First-principles data

Task: estimate the r2SCAN result for AsMgPSn (I2_12_12_1).
Answer: total (electronic + ionic) dielectric constant 11.4

Task: estimate the PBEsol result for CaCl4 (P-1) (at the lattice parameters of SrCl4).
Answer: total (electronic + ionic) dielectric constant 11.0

Q: What does r2SCAN give for BiBr6Na2Tl (R3)?
A: The total (electronic + ionic) dielectric constant is 11.3.

Task: estimate the PBEsol result for AsBaHZn (P3m1) (remark: doubtful).
Answer: total (electronic + ionic) dielectric constant 17.6